DFT results

| crystal | system | method | remark | 0 K thermochemical limit for the reaction [eV] |
|---|---|---|---|---|
| gas-phase dissociative electron attachment e⁻ + MoCp(NH2) → Mo(NH2) + Cp⁻ | - | PBE0-D3(BJ)//ωB97X-D3(BJ) | not checked against measurements; a structure keeps a stray imaginary mode | 2.01 |
| electron-induced ion-pair dissociation of gaseous C2F2 into CF⁺ and CF⁻ | parent molecule: difluoroacetylene | B2GP-PLYP-D3(BJ)//ωB97X-D3(BJ) | not checked against measurements | 13.71 |
| gas-phase ion-pair formation e⁻ + ScCl3(NHMe2) → ScCl2(NHMe2)⁺ + Cl⁻ + e⁻ | - | B2GP-PLYP-D3(BJ)//ωB97X-D3(BJ) | not checked against measurements | 7.86 |
| gas-phase dissociative electron attachment e⁻ + AlCl2(OiPr) → AlCl2 + OiPr⁻ | - | ωB97M-V//ωB97X-D3(BJ) | not checked against measurements | 3.22 |
| the gas-phase dissociative electron attachment e⁻ + FeH2(CO) → FeH(CO)⁻ + H | - | B2GP-PLYP-D3(BJ)//ωB97X-D3(BJ) | not checked against measurements; a ground state's spin is unsure | 1.22 |
| gas-phase dissociative electron attachment e⁻ + CHCl=CHCl → CHCl⁻ + CHCl | parent molecule: (Z)-1,2-dichloroethylene | PBE0-D3(BJ)//ωB97X-D3(BJ) | not checked against measurements; a ground state's spin is unsure | 5.51 |
| e + AgCl → Ag+ + Cl- + e (ion-pair production, gas phase) | - | ωB97M-V//ωB97X-D3(BJ) | not checked against measurements | 7.00 |
| the gas-phase dissociative electron attachment e⁻ + GeF2Br2 → GeFBr2⁻ + F | - | CCSD(T)//ωB97X-D3(BJ) | not checked against measurements | 1.34 |